| Compound | Symmetry | System | Method | Remark | Result |
|---|---|---|---|---|---|
| trigonal As<sub>2</sub>NaPb<sub>2</sub>Rb(11-20) slab | P3m1 | d<sub>slab</sub> = 6.4 Å | DFT (r2SCAN) | - | calculated VBM–CBM gap 0.46 eV |
| CoNi4Cu3 | P1 | - | PBEsol+DMFT | - | largest lasting magnetic moment of any d shell in the paramagnetic regime 1.149 μB; largest instantaneous d-electron local moment 1.685 μB; effective mass enhancement 2.427 |
| Se<sub>3</sub>TeZr<sub>2</sub> | - | atomically thin sheet | HISS | - | calculated widest band gap in the vicinity of the Fermi level 0.849 eV; calculated occupied-unoccupied gap 0.849 eV |
| trigonal LaO<sub>6</sub>SbZr | P312 | point defect N<sub>O</sub>, doped with 16.7% nitrogen | PBEsol+SOC | - | total spin magnetic moment of the cell 1 μB; largest on-site spin moment 0.544 μB; largest absolute orbital contribution to an atom's magnetic moment 0.000 μB |
| orthorhombic Ni<sub>3</sub>V(100) slab | Pmmn | d<sub>slab</sub> = 4.0 Å | DFT (PBEsol) | - | N(E) within ~0.2 eV of E<sub>F</sub> 1.228 states/eV per atom |
| orthorhombic Al<sub>5</sub>Co<sub>4</sub>Ir(010) slab | Cmmm | d<sub>slab</sub> = 10.1 Å | DFT (LDA) | doubtful: it includes the strain energy of another functional's geometry | surface energy 2.73 J/m² |
| InAlGa6Sb8 | Pm | middle pair | DFT (r2SCAN) | - | calculated widest band gap in the vicinity of the Fermi level 0.458 eV; calculated occupied-unoccupied gap 0.458 eV |
| tetragonal O<sub>4</sub>SbSc | I4<sub>1</sub>md | point defect Sn<sub>Sb</sub>, 1 of 4 replaced | DD-RSH-CAM | doubtful | calculated widest band gap in the vicinity of the Fermi level 2.062 eV |
| Fe2Co4Pd3Pt3 | Cm | - | DFT (PBEsol) | - | mean bond length at the Pd site for 12-fold coordination 2.682 angstrom; mean bond length at the Pt site for 12-fold coordination 2.680 angstrom |
| Ti4TaRu5 | P4/mmm | (110) surface, 6.5 Å film | DFT (r2SCAN) | doubtful | N(E) within ~0.2 eV of E<sub>F</sub> 0.715 states/eV per atom |
| monoclinic Cd<sub>3</sub>SSe<sub>3</sub>Zn | Pm | point defect In<sub>Cd</sub> (site 1 of 3), 1 of 12 replaced | DFT (r2SCAN) | - | substitution energy 1.04 eV |
| tetragonal zinc germanium arsenide (ZnGeAs<sub>2</sub>) | P-4m2 | point defect Bi<sub>Ge</sub>, 1 of 8 replaced | DFT (PBEsol) | - | substitution energy 0.92 eV |
| tetragonal S<sub>4</sub>V<sub>5</sub> | I4/m | point defect Cl<sub>S</sub>, 1 of 12 replaced | hybrid DFT (HSE06) | doubtful: it includes the strain energy of another functional's geometry | substitution energy 1.89 eV |
| CeTiGe | P4/nmm | (100) surface, 10.0 Å film | DFT (LDA) | - | work function Φ 3.56 eV |
| orthorhombic cobalt dicyanamide (CoC<sub>4</sub>N<sub>6</sub>) | Pnnm | point defect Fe<sub>Co</sub>, 1 of 4 replaced | PET-OMat-S (machine-learned potential) | - | substitution energy -0.35 eV |
| BaCa5As6 | Amm2 | - | DFT (r2SCAN) | - | formation enthalpy -1.25 eV/atom |